When InGaN2 (space group P2/m) is calculated with DFT-PBEsol, the ΔEf is 0.07 eV per atom.
We ran WC on NbHfYO6 (space group P-31c) (remark: doubtful: it includes the strain energy of another functional's geometry) and found that its ΔEf is -3.28 eV per atom.
We ran DFT-r2SCAN on Cu2BaSi (space group Pmmn) and found that its ΔEf is -0.29 eV per atom.
When Pb2AcNaS4 (space group I4/mmm) is calculated with DFT-PBEsol, the ΔEf is -1.21 eV per atom.
We ran DFT-HSE06 on Sn2Pb2SeSTe2 (space group Pm) and found that its ΔEf is -0.41 eV per atom.
When MnFeSi8 (space group Cmmm) is calculated with PET-OMat-S (machine-learned potential), the ΔEf is -0.12 eV per atom.
When CaSr2BaSe2S2 (space group P2/m) is calculated with r2SCAN+D3(BJ)-ATM, the ΔEf is -2.40 eV per atom.
We ran WC on TiLiNaF6 (space group P312) and found that its ΔEf is -3.19 eV per atom.
When Sr2Mg2SiGe (space group Pmc21) is calculated with MACE-MPA-0 (machine-learned potential), the ΔEf is -0.48 eV per atom.
When SnSi2Ge2O9 (space group C2) is calculated with MACE-MPA-0 (machine-learned potential), the ΔEf is -2.20 eV per atom.
When In3CuSr (space group I4mm) is calculated with PET-MAD-S 1.6 (machine-learned potential), the ΔEf is -0.40 eV per atom.
We ran r2SCAN+D4 on LuNaSSe (space group R-3m) and found that its ΔEf is -1.83 eV per atom.
When InAlBaSe2Te2 (space group Ama2) is calculated with PET-MAD-S 1.6 (machine-learned potential), the ΔEf is -1.20 eV per atom.
We ran DFT-PBEsol on Mg4BaGe2Si (space group P4/mmm) and found that its ΔEf is -0.39 eV per atom.
We ran DFT-HSE06 on Ag2CaSnCl6 (space group R3) (remark: doubtful: it includes the strain energy of another functional's geometry) and found that its ΔEf is -1.31 eV per atom.
We ran WC on HgPb2SSe2 (space group Imm2) (remark: doubtful: it includes the strain energy of another functional's geometry) and found that its ΔEf is -0.37 eV per atom.